DFT results

hexagonal AgS₃Ti₃ [P6₃/mmc, hexagonal], (0001) facet, 4.5 Å thick film; DFT (PBEsol) (remark: doubtful: it includes the strain energy of another functional's geometry); E_surf: 0.85 J m⁻²
Cu3Au-type Ir₃Zr; DFT (PBEsol) (remark: doubtful: it includes the strain energy of another functional's geometry); formation energy per atom: -0.69 eV/atom